Simulation summary

r²SCAN with spin–orbit coupling predicts that p-type conduction in monoclinic Al$_2$SrO$_4$ (remark: The holes are so heavy that they may hop rather than move in bands, which the calculation assumes) has an absolute Seebeck coefficient S(T = 600 K) at doping level N = 1e+18 cm⁻³ of 779 μV K⁻¹, an absolute Seebeck coefficient S(T = 600 K) at doping level N = 1e+19 cm⁻³ of 580 μV K⁻¹, an absolute Seebeck coefficient S(T = 600 K) at doping level N = 1e+20 cm⁻³ of 383 μV K⁻¹ and an absolute Seebeck coefficient S(T = 600 K) at doping level N = 1e+21 cm⁻³ of 191 μV K⁻¹.

HSE06 with spin–orbit coupling gives holes in Ba4SeS3 [Cmmm] an absolute Seebeck coefficient S(T = 600 K) at doping level N = 1e+18 cm⁻³ of 687 μV K⁻¹, an absolute Seebeck coefficient S(T = 600 K) at doping level N = 1e+19 cm⁻³ of 490 μV K⁻¹, an absolute Seebeck coefficient S(T = 600 K) at doping level N = 1e+20 cm⁻³ of 300 μV K⁻¹ and an absolute Seebeck coefficient S(T = 600 K) at doping level N = 1e+21 cm⁻³ of 147 μV K⁻¹.

HSE06 with spin–orbit coupling gives p-type conduction in Ti$_2$ZrPb$_3$O$_9$ [Pmm2, orthorhombic] an absolute Seebeck coefficient S(T = 600 K) at doping level N = 1e+18 cm⁻³ of 577 μV K⁻¹, an absolute Seebeck coefficient S(T = 600 K) at doping level N = 1e+19 cm⁻³ of 379 μV K⁻¹, an absolute Seebeck coefficient S(T = 600 K) at doping level N = 1e+20 cm⁻³ of 192 μV K⁻¹ and an absolute Seebeck coefficient S(T = 600 K) at doping level N = 1e+21 cm⁻³ of 58 μV K⁻¹.

HSE06 with spin–orbit coupling predicts that p-type conduction in ordered Mg$_{0.25}$Cd$_{0.75}$Te [P-43m, cubic] has an absolute Seebeck coefficient S(T = 600 K) at doping level N = 1e+18 cm⁻³ of 580 μV K⁻¹, an absolute Seebeck coefficient S(T = 600 K) at doping level N = 1e+19 cm⁻³ of 383 μV K⁻¹, an absolute Seebeck coefficient S(T = 600 K) at doping level N = 1e+20 cm⁻³ of 196 μV K⁻¹ and an absolute Seebeck coefficient S(T = 600 K) at doping level N = 1e+21 cm⁻³ of 69 μV K⁻¹.

HSE06 with spin–orbit coupling predicts that p-type conduction in NaPF$_6$ [Fm-3m, cubic] (remark: The holes are so heavy that they may hop rather than move in bands, which the calculation assumes) has an absolute Seebeck coefficient S(T = 600 K) at doping level N = 1e+18 cm⁻³ of 900 μV K⁻¹, an absolute Seebeck coefficient S(T = 600 K) at doping level N = 1e+19 cm⁻³ of 702 μV K⁻¹, an absolute Seebeck coefficient S(T = 600 K) at doping level N = 1e+20 cm⁻³ of 504 μV K⁻¹ and an absolute Seebeck coefficient S(T = 600 K) at doping level N = 1e+21 cm⁻³ of 304 μV K⁻¹.

HSE06 with spin–orbit coupling gives electron transport in Sc$_2$CaS$_4$ [Pnma, orthorhombic] an absolute Seebeck coefficient S(T = 600 K) at doping level N = 1e+18 cm⁻³ of -544 μV K⁻¹, an absolute Seebeck coefficient S(T = 600 K) at doping level N = 1e+19 cm⁻³ of -348 μV K⁻¹, an absolute Seebeck coefficient S(T = 600 K) at doping level N = 1e+20 cm⁻³ of -165 μV K⁻¹ and an absolute Seebeck coefficient S(T = 600 K) at doping level N = 1e+21 cm⁻³ of -68 μV K⁻¹.

HSE06 with spin–orbit coupling gives p-type conduction in anticotunnite Li$_2$O an absolute Seebeck coefficient S(T = 600 K) at doping level N = 1e+18 cm⁻³ of 785 μV K⁻¹, an absolute Seebeck coefficient S(T = 600 K) at doping level N = 1e+19 cm⁻³ of 587 μV K⁻¹, an absolute Seebeck coefficient S(T = 600 K) at doping level N = 1e+20 cm⁻³ of 390 μV K⁻¹ and an absolute Seebeck coefficient S(T = 600 K) at doping level N = 1e+21 cm⁻³ of 204 μV K⁻¹.

HSE06 with spin–orbit coupling gives electron transport in Rb$_2$GeSe$_3$ [C2/m, monoclinic] an absolute Seebeck coefficient S(T = 600 K) at doping level N = 1e+18 cm⁻³ of -596 μV K⁻¹, an absolute Seebeck coefficient S(T = 600 K) at doping level N = 1e+19 cm⁻³ of -398 μV K⁻¹, an absolute Seebeck coefficient S(T = 600 K) at doping level N = 1e+20 cm⁻³ of -210 μV K⁻¹ and an absolute Seebeck coefficient S(T = 600 K) at doping level N = 1e+21 cm⁻³ of -64 μV K⁻¹.

HSE06 with spin–orbit coupling predicts that holes in half-Heusler NbIrGe [F-43m] has an absolute Seebeck coefficient S(T = 600 K) at doping level N = 1e+18 cm⁻³ of 734 μV K⁻¹, an absolute Seebeck coefficient S(T = 600 K) at doping level N = 1e+19 cm⁻³ of 536 μV K⁻¹, an absolute Seebeck coefficient S(T = 600 K) at doping level N = 1e+20 cm⁻³ of 342 μV K⁻¹ and an absolute Seebeck coefficient S(T = 600 K) at doping level N = 1e+21 cm⁻³ of 170 μV K⁻¹.

r²SCAN with spin–orbit coupling gives electron transport in InCuSrS$_3$ [P2$_1$/m, monoclinic] (remark: The undoped crystal's own electrons and holes change the coefficient by 10 μV/K or more up to 10¹⁸ per cm³ at 900 K, and the second set's often at heavier doping and lower temperature too. Those values hang on the gap, and on giving electrons and holes the same relaxation time. r2SCAN usually makes a gap too narrow. HSE06 gives these bands a gap of 1.67 eV) an absolute Seebeck coefficient S(T = 600 K) at doping level N = 1e+18 cm⁻³ of -508 μV K⁻¹, an absolute Seebeck coefficient S(T = 600 K) at doping level N = 1e+19 cm⁻³ of -320 μV K⁻¹, an absolute Seebeck coefficient S(T = 600 K) at doping level N = 1e+20 cm⁻³ of -176 μV K⁻¹ and an absolute Seebeck coefficient S(T = 600 K) at doping level N = 1e+21 cm⁻³ of -96 μV K⁻¹.

HSE06 with spin–orbit coupling predicts that p-type conduction in SnZrO$_4$ [C2/c, monoclinic] has an absolute Seebeck coefficient S(T = 600 K) at doping level N = 1e+18 cm⁻³ of 809 μV K⁻¹, an absolute Seebeck coefficient S(T = 600 K) at doping level N = 1e+19 cm⁻³ of 611 μV K⁻¹, an absolute Seebeck coefficient S(T = 600 K) at doping level N = 1e+20 cm⁻³ of 416 μV K⁻¹ and an absolute Seebeck coefficient S(T = 600 K) at doping level N = 1e+21 cm⁻³ of 239 μV K⁻¹.

HSE06 with spin–orbit coupling predicts that p-type conduction in GaTi$_3$C$_2$ MAX phase has an absolute Seebeck coefficient S(T = 600 K) at doping level N = 1e+18 cm⁻³ of 15 μV K⁻¹, an absolute Seebeck coefficient S(T = 600 K) at doping level N = 1e+19 cm⁻³ of 15 μV K⁻¹, an absolute Seebeck coefficient S(T = 600 K) at doping level N = 1e+20 cm⁻³ of 15 μV K⁻¹ and an absolute Seebeck coefficient S(T = 600 K) at doping level N = 1e+21 cm⁻³ of 14 μV K⁻¹.

r²SCAN with spin–orbit coupling gives p-type conduction in AlCuGeTe$_4$ [I-4, tetragonal] (remark: The undoped crystal's own electrons and holes change the coefficient by 10 μV/K or more up to 10¹⁸ per cm³ at 300 K, up to 10¹⁹ at 600 K and up to 10²⁰ at 900 K, and the second set's often at heavier doping and lower temperature too. Those values hang on the gap, and on giving electrons and holes the same relaxation time. r2SCAN usually makes a gap too narrow. HSE06 gives these bands a gap of 0.56 eV) an absolute Seebeck coefficient S(T = 600 K) at doping level N = 1e+18 cm⁻³ of 42 μV K⁻¹, an absolute Seebeck coefficient S(T = 600 K) at doping level N = 1e+19 cm⁻³ of 221 μV K⁻¹, an absolute Seebeck coefficient S(T = 600 K) at doping level N = 1e+20 cm⁻³ of 187 μV K⁻¹ and an absolute Seebeck coefficient S(T = 600 K) at doping level N = 1e+21 cm⁻³ of 83 μV K⁻¹.

HSE06 with spin–orbit coupling gives p-type conduction in VSbO$_2$F$_6$ [P-1, triclinic] (remark: The holes are so heavy that they may hop rather than move in bands, which the calculation assumes) an absolute Seebeck coefficient S(T = 600 K) at doping level N = 1e+18 cm⁻³ of 776 μV K⁻¹, an absolute Seebeck coefficient S(T = 600 K) at doping level N = 1e+19 cm⁻³ of 578 μV K⁻¹, an absolute Seebeck coefficient S(T = 600 K) at doping level N = 1e+20 cm⁻³ of 378 μV K⁻¹ and an absolute Seebeck coefficient S(T = 600 K) at doping level N = 1e+21 cm⁻³ of 170 μV K⁻¹.

r²SCAN with spin–orbit coupling predicts that p-type conduction in Ba$_3$Si$_2$B$_6$O$_{16}$ [P-1, triclinic] (remark: The holes are so heavy that they may hop rather than move in bands, which the calculation assumes) has an absolute Seebeck coefficient S(T = 600 K) at doping level N = 1e+18 cm⁻³ of 814 μV K⁻¹, an absolute Seebeck coefficient S(T = 600 K) at doping level N = 1e+19 cm⁻³ of 615 μV K⁻¹, an absolute Seebeck coefficient S(T = 600 K) at doping level N = 1e+20 cm⁻³ of 417 μV K⁻¹ and an absolute Seebeck coefficient S(T = 600 K) at doping level N = 1e+21 cm⁻³ of 217 μV K⁻¹.

HSE06 with spin–orbit coupling predicts that p-type conduction in HgRb$_2$O$_2$ [I4/mmm, tetragonal] has an absolute Seebeck coefficient S(T = 600 K) at doping level N = 1e+18 cm⁻³ of 815 μV K⁻¹, an absolute Seebeck coefficient S(T = 600 K) at doping level N = 1e+19 cm⁻³ of 617 μV K⁻¹, an absolute Seebeck coefficient S(T = 600 K) at doping level N = 1e+20 cm⁻³ of 420 μV K⁻¹ and an absolute Seebeck coefficient S(T = 600 K) at doping level N = 1e+21 cm⁻³ of 234 μV K⁻¹.